Within vdW-DF-cx, niobium incorporated on the tungsten sublattice ($\mathrm{Nb_{W}}$) in WMoS$_{2}$Te$_{2}$ (P3m1) (1 of 4 replaced) (remark: doubtful: it includes the strain energy of another functional's geometry) is found to have an energy of substitution of -1.38 eV.